r²SCAN with a full core hole gives an O atom (neighbours Ga at 1.85 Å (which has 4 O), Zn at 1.91 Å (4 O), In at 2.18 Å (6 O)) in amorphous 1:2:1 indium-gallium-zinc oxide (no defects, quench #8, broadening = 1 eV, energy calibrated to expt. ZnO peak) (remark: not checked against measurements; a learned potential made the glass) an O K-edge XANES peak height (absolute cross section, peak 1 of 3) of 1.20 Mb, a σ_peak (O K-edge, 2nd of 3 peaks) of 0.98 Mb and a σ_abs at the 3rd of 3 O K-edge peaks of 0.49 Mb.

r²SCAN on r²SCAN+rVV10 geometries predicts that a Cl atom (bonded to Al, and to Hf of the surface; one of 2 alike) of intact adsorbed AlCl3 on amorphous HfO2 surface with F at an areal density of 6.7 atoms/nm² (at a coverage of 0.84/nm²) (remark: one small patch, and a learned potential made the glass; the surface is metastable, as it has a lower form) has a ground-state QTAIM charge of Cl of -0.75 e, a Cl Bader charge (core-hole state, incl. hole charge) of 0.03 e and an increase in the adsorbate's Bader electron population with the core hole (an overestimate of the charge transfer) of 0.14.

r²SCAN+rVV10//rev-vdW-DF2 predicts that the dissociation of adsorbed N2H4 into adsorbed NH2NH and H on Ir(211) with 1.6 preadsorbed Cp ligands per nm² (1.82 nm² surface supercell) (remark: the same calculation in rev-vdW-DF2 missed its lab check on clean surfaces' barriers; any barrier to entering the layer is left out) has a transition-state energy relative to the gas-phase reactant of -1.23 eV.

LC-ωPBE-D3(BJ)/SMD//B3LYP-D4 predicts that Ge–Ge bond scission by NH2O⁻ in water for the germanium model cluster Ge(GeH3)3–GeH3 (extra explicit H2O: 3, etchant: 1 mol/L, pathway: direct, no adduct) (remark: this method missed its lab check; the change with temperature is unreliable; ωB97M-V's barriers for Ge and SiGe are far above those from measured etch rates) has a log10(k_Eyring/s⁻¹) per bond at 80 °C with 1 mol/L etchant of -9.6.

r²SCAN on r²SCAN+rVV10 geometries gives the reaction Al-N + H2S → Al-SH + H-N of one molecule with one Al-N bond in vitreous AlN (for one 1.84 Å bond chosen for a low-energy transition state, attacked Al bonded to 4 N, leaving N bonded to 4 Al at 87°, 119° and 125° to that bond) (remark: the same calculation in r2SCAN+rVV10 missed its lab check on reaction energies; a learned potential made the glass; other bonds change too; the search is unsure in glasses with a metal; the attacked bond doesn't fully break) a Δ_rE relative to the infinitely separated molecule and glass, negative if exoergic of 1.00 eV.

r²SCAN+rVV10 predicts that one Kr atom in vitreous TiSi2O6 (at one cell's bottleneck, in a ring of 4 Ti, 4 Si and 8 O atoms, centred 1.81 Å from the nearest atom of the undisturbed glass, closest contact Kr to O 2.78 Å) (remark: a learned potential made the glass; bonds of the glass change) has a site-to-site jump distance across the barrier of 5.7 Å, a maximum net displacement of a glass atom in the jump over the barrier of 0.8 Å, an E_m of that single hop from its higher-energy site (coarser settings) of 1.11 eV and a single-hop migration barrier from the deeper site (coarser settings) of 1.84 eV.

RPBE on rescaled r²SCAN geometries predicts that a self-supporting film (orientation (111), thickness 1.12 nm) of ruthenium aluminide (Pm-3m) (13 atomic planes, Al termination on each side, ordered O adsorption on the top surface at 6.5 atoms nm⁻², [1-21] transport at 300 K) (remark: not checked against measurements) has a ballistic conductance per unit width for a Fermi level shift of -0.2 eV of 9.73 G₀/nm, a ballistic conductance per unit width for a Fermi level shift of -0.1 eV of 8.95 G₀/nm, a ballistic conductance per unit width for a Fermi level shift of +0.1 eV of 6.28 G₀/nm and a ballistic conductance per unit width for a Fermi level shift of +0.2 eV of 6.13 G₀/nm.

PBEsol on HSE06 geometries gives Ag_Ga in beta-gallium oxide (charge -1, spin 1/2, on the Ga site with 6 O at a mean 2.00 Å, about C1 symmetry, nucleus: Ga with 6 O at 1.90 to 2.09 Å, 3.08 Å from the atom with the most spin) a ⁶⁹Ga quadrupole coupling constant of 7.46 MHz and a local spin population from Voronoi analysis of 0.000 electrons.

DFT (r2SCAN) predicts that an O atom (bonded to 2 In and 1 Ga; 3.18 Å from the defect) at an O vacancy (charge +2; the missing O was bonded to 4 In; nearest metals In at 2.2 Å, In at 2.6 Å, In at 2.7 Å, In at 3.1 Å and In at 3.6 Å) in amorphous 3:1:1 indium-gallium-zinc oxide (remark: not checked against measurements; a learned potential made the glass; without the cell's charged background, about 0.2 eV higher per unit of positive charge; with the core hole its sign may differ) has an O 1s XPS binding energy shift (initial-state approximation) referenced to the mean of all O sites in the defect-free film of -0.14 eV and a defect-induced initial-state shift in the O 1s binding energy of the same atom of -0.17 eV.

rev-vdW-DF2 predicts that the transition state for diffusion of O into the N-terminated ε-TaN(10-11) surface (O overlayer of 9.5 nm⁻² (8/cell), least-bound adatom between its lowest-energy sites at depth ≤ 2.15 Å and at 2.15–4.3 Å, the rest remaining on the surface) (remark: the layer reconstructs the surface, and other reconstructions may be lower; a whole plane shifted sideways, so it may depend on the slab's size; the saddle leads to a state with a displaced host atom) has a vertical position of O above the clean surface's outermost atoms of -2.90 Å, a shortest O–Ta distance of 1.95 Å, a shortest O–N distance of 2.31 Å, a distance between O and its nearest O neighbour in the adsorbed layer of 2.64 Å and a q_Bader(O) of -1.18 e.

DFT (r2SCAN) predicts that a Ga atom (bonded to 4 O at 1.83 to 1.88 Å) (the higher in coupling of 2 such) in amorphous 2:3:1 indium-gallium-zinc oxide (melt-quench model no. 5, without defects) (remark: such values missed their lab check; a learned potential made the glass) has a ⁷¹Ga C_Q of 11.7 MHz and a η_Q of 0.77.

harmonic transition-state theory on RPBE//rev-vdW-DF2 predicts that the reaction Ni(dmap)2* → Ni(CH3N(CH3)CH2C(CH3)O)(dmap)* + H* on Al-terminated Ni2Al3(10-11) (dmap: 1-dimethylamino-2-propoxide) (remark: a bond is so stretched that an adsorbate may be little more than its pieces) has a log10(k_rev/s⁻¹) at 300 °C, per site at unit coverages of 5.0.

PBEsol on HSE06 geometries predicts that V_O-N_O in cubic yttrium oxide (Ia-3) (charge 0, spin 1/2, about C1 symmetry, nucleus: O with 4 Y at 2.22 to 2.35 Å, 2.22 Å from the atom with the most spin) has a ¹⁷O isotropic hyperfine coupling constant of -12.6 MHz, an anisotropic ¹⁷O hyperfine coupling constant b (A∥ = a + 2b) of -2.92 MHz, a ¹⁷O quadrupole coupling constant of 0.77 MHz and a local spin population from Voronoi analysis of 0.052 electrons.

DFT (r2SCAN) gives PtAl2 (Fm-3m) (fluorite-type structure, in tension along [221], other stresses relaxed) a length of the most stretched Pt–Al bond at 0% tensile strain of 2.554 Å, a length of the most stretched Pt–Al bond at 1% tensile strain of 2.565 Å, a length of the most stretched Pt–Al bond at 2.5% tensile strain of 2.583 Å, a length of the most stretched Pt–Al bond at 5% tensile strain of 2.618 Å, a length of the most stretched Pt–Al bond at 7.5% tensile strain of 2.655 Å and a length of the most stretched Pt–Al bond at 10% tensile strain of 2.691 Å.

HISS predicts that a regular Ga-O bond near the interface of SiO2 on the polar faces of GaN (0.0 Å into the GaN from interface 1, the Ga face, (0001), of GaN against SiO2, total charge 0, reaction: among the atoms of Ga-O + HF, a step that breaks Ga-O, Ga-F and O-H and forms Ga-F, Ga-O and O-H) (remark: one path at one site in one model; a more direct path may be much lower; not checked against measurements) has an apparent reaction barrier measured from the isolated neutral site and gaseous HF of -0.45 eV.

DFT (r2SCAN) predicts that Ar_i in dinickel silicide (Pnma) (another low site, Ar takes a site of Si and pushes that atom out, Ar next to 10 Ni and 1 Si, host Si/Ni displaced off the lattice sites, 0.21 Å from the nearest ideal Si site) has an Ar Bader charge of -0.18 e and an Ar Bader volume of 13.3 Å3.

transition-state theory with Eckart tunneling on PW6B95-D3(BJ)//ωB97X-D3(BJ) gives the gas-phase protolysis Rh(CH2CHCH2)3 + CH3C(O)OH → Rh(CH2CHCH2)2(CH3C(O)O) + CH3CHCH2 (remark: the same calculation in ωB97M-V missed its lab check on rates; part of the path wasn't followed, so the barrier may be higher) a log10 k at 100 °C (high-pressure limit, k in cm³ molecule⁻¹ s⁻¹) of -23.0, a log10 k at 200 °C (high-pressure limit, k in cm³ molecule⁻¹ s⁻¹) of -21.5, a log10 k at 300 °C (high-pressure limit, k in cm³ molecule⁻¹ s⁻¹) of -20.4 and a log10 k at 400 °C (high-pressure limit, k in cm³ molecule⁻¹ s⁻¹) of -19.6.

DFT (r2SCAN) predicts that oxygen vacancy near the a-Al2O3/a-SiO2 interface (5.2 Å into the amorphous Al2O3 from interface 1, total charge +2, reaction: H in the O vacancy + H on a nearby anion → the vacancy + H2) (remark: one path at one site in one model; an end point may not be fully relaxed; may include a change elsewhere in the stack; not checked against measurements) has an activation energy of the forward reaction of 0.47 eV, an activation energy for the reverse reaction, E_a,r of 1.33 eV and an energy of the final state relative to the initial state of -0.86 eV.

PBEsol with spin-orbit coupling gives a CuInP2S6-type monolayer of AgBiP2Se6 in its polar form (the polar form is taken with its dipole pointing up, doped by two symmetric gates, carriers at 300 K, atoms held fixed, steps are vacuum above minus below, each extrapolated to the plane midway between the outermost atoms) (remark: not checked against measurements) a potential step at a hole density of 10×10¹³ cm⁻² of 137.2 mV, a potential step at a hole density of 3×10¹³ cm⁻² of 174.1 mV, a potential step at a hole density of 1×10¹³ cm⁻² of 184.7 mV, an electrostatic potential difference across the undoped stack of 189.9 mV, a Δφ (1×10¹³ electrons/cm²) of 190.0 mV and a Δφ (3×10¹³ electrons/cm²) of 190.1 mV.

r²SCAN with a full core hole gives an O atom (neighbours Ga at 1.88 Å (which has 4 O), Ga at 1.91 Å (4 O), In at 2.29 Å (5 O); 2.28 Å from the defect) at an O vacancy (charge +2; the missing O was bonded to 2 In and 1 Ga; nearest metals In at 1.9 Å, In at 2.5 Å, Ga at 2.7 Å, Ga at 3.4 Å and In at 3.8 Å) in a-InGaZnO4 at a low density of 4.75 g/cm³ (remark: such values missed their lab check; a learned potential made the glass) an oxygen K-edge absorption threshold shift ΔE relative to the same atom in the absence of the defect of -0.64 eV and an O K-edge absorption centroid shift relative to the same atom without the defect of -0.35 eV.

r²SCAN+rVV10 gives the reaction H2(g) + CH3* → H* + CH4(g) (exchange with a surface group; the molecule's H atom bonds to the surface group's C atom, and the rest of the molecule stays on the surface) at a surface In atom on InSb (110) surface, otherwise clean (neighbouring Sb site occupied by H, cell area 1.80 nm²) a q_Bader of the reacting In atom at the TS of 0.70 e and a q_Bader of the reacting C atom at the TS of -0.39 e.

B2GP-PLYP-D3(BJ)//ωB97X-D3(BJ) predicts that gaseous WCl5(NEt2) (name: pentachloro(diethylamido)tungsten) (remark: not checked against measurements) has a vertical IE of 9.52 eV, an electron affinity at the fixed neutral geometry of 3.17 eV, an AEA of 3.38 eV and a vertical photodetachment energy of the anion of 3.45 eV.

r²SCAN with half a core hole gives an O atom (neighbours Zn at 2.04 Å (which has 4 O), Zn at 2.06 Å (4 O), Zn at 2.07 Å (4 O), In at 2.36 Å (6 O), In at 2.52 Å (6 O)) in amorphous In-Zn oxide (In:Zn = 1:5) (defect-free, quenched sample 5, 1 eV broadening, energy scale calibrated to ZnO's measured peak) (remark: not checked against measurements; a learned potential made the glass) an O K-edge XANES peak height (absolute cross section, peak 1 of 2) of 1.08 Mb and a σ_peak (O K-edge, 2nd of 2 peaks) of 1.31 Mb.

r²SCAN ΔSCF on HSE06 geometries gives a Si atom (bonded to 3 O at 1.61 to 1.62 Å and 1 B at 2.09 Å; bonded to the added B; 0.3 Å into the Si from the interface) at a Si dangling bond (backed by three Si, a model of the Pb1 centre) with B in place of the Si (charge 0; 1.1 Å into the Si from the interface) in a stack of SiO2/Si(001) (remark: atoms' shifts narrowly missed their lab check; one small model of the interface; the frozen core made Si's shifts 12% too large in test molecules) a Si 2p binding energy shift with respect to the average in the interior of defect-free silicon of 2.24 eV.

hybrid DFT (HSE06) predicts that an As dangling bond (backed by two Ga and one In) with added OH near the interface of Al2O3 on In0.5Ga0.5As(110) (0.6 Å into the In0.5Ga0.5As from interface 1, its upper (110) face against Al2O3) (remark: one site in one model; shallow levels aren't counted; a lower structure may be missing; the passivant doesn't stay bonded at the defect; the defect moves or rebonds away from this site; its depth differs with its charge) has an equilibrium charge state with E_F = E_VBM of In0.5Ga0.5As of -1 e and a charge state with the lowest formation energy for E_F at the CBM of In0.5Ga0.5As of -2 e.

HSE06 on r²SCAN+rVV10 geometries gives (Y,Nb)-codoped HfO2 in the non-polar Pbcn phase, with Y on 6.25% and Nb on 6.25% of cation sites (0% biaxial strain relative to the polar phase's (001) plane, lowest-energy orientation for this phase, one Hf28Y2Nb2O64 SQS cell) (remark: not checked against measurements) a calculated band-gap energy (counting any defect levels) of 5.08 eV.

LC-ωPBE-D3(BJ)/SMD//B3LYP-D4 gives aqueous cleavage of the Si-P bond in SiF3-PH2 (cluster model of phosphorus-doped silicon) by HF2⁻ (extra explicit waters: 3, etchant: 1 M, mechanism: associative) (remark: this method missed its lab check; rough, as its top isn't a saddle) a Gibbs free energy barrier at 25 °C (largest rise from the reactants or any preceding minimum) of 34.6 kJ mol⁻¹ and a log10(k_Eyring/s⁻¹) per bond at 25 °C with 1 mol/L etchant of 6.7.

CCSD(T)//ωB97X-D3(BJ) predicts that the gas-phase conversion of Ti(NH2)3Br to Ti(NH2)4 via protonolysis by NH3 with release of HBr (remark: the same calculation in ωB97M-V missed its lab check on transition metals' reaction enthalpies) has an enthalpy change from reactants to products at 298 K of 103.7 kJ mol⁻¹.

LAK on r²SCAN geometries predicts that an O atom (bonded to 1 Ga and 2 Zn; 1.65 Å from the defect) at interstitial H (charge -1; as a hydroxyl; nearest metals Zn at 2.3 Å, Zn at 2.4 Å, Zn at 2.5 Å, Ga at 2.5 Å and Zn at 2.7 Å) in amorphous Ga-Zn oxide (Ga:Zn = 1:5) (remark: such values missed their lab check; a learned potential made the glass; metals trap two of the electrons, and in HSE06 such forms are almost never as stable as charge +1; includes a lasting rearrangement of the glass) has an electric quadrupole coupling constant C_Q of the O-17 nucleus of 3.85 MHz.

ωB97M-V/SMD//B3LYP-D4 predicts that acidic In–N hydrolysis (cluster: In(OH)2(H2O)-NH2, model for: InN, etchant: aq. H3O⁺) (hydrolysis reaction, 3 additional explicit waters, etchant concentration 1 mol/L) (remark: this method missed its lab check; includes the metal's uptake of water; the metal may hold too few waters) has a ΔE_elec of the reactant complex vs. separated reactants of -126.5 kJ mol⁻¹.

DFT (r2SCAN) predicts that a Ga atom (bonded to 4 O; 3.23 Å from the defect) at interstitial H (charge +1; as a hydroxyl; nearest metals Zn at 2.5 Å, Ga at 2.5 Å, Ga at 2.6 Å, Zn at 2.6 Å and Ga at 2.7 Å) in amorphous 1:4:1 indium-gallium-zinc oxide (remark: such values missed their lab check; a learned potential made the glass; the sign means little, as η is near 1) has a ⁷¹Ga C_Q of 8.4 MHz and a η_Q of 0.95.

DFT (r2SCAN) predicts that V_O in α-quartz germanium dioxide (P3_121) (net magnetization 0 μB (q = +2), 1 μB (q = +1)) (remark: one charge is never the lowest (negative U); from an extrapolated curve; such values missed their lab check) has a lattice relaxation energy in charge state +1, starting from the relaxed structure of charge state +2 of 3.64 eV.